Calculated properties

ordered CuI0.5Cl0.5 (P-4m2) by GFN1-xTB (tight binding) (remark: doubtful: the cell and its end members may not have kept one structure) → enthalpy of mixing ΔH_mix from the F-43m end members CuI and CuCl 18.03 meV per atom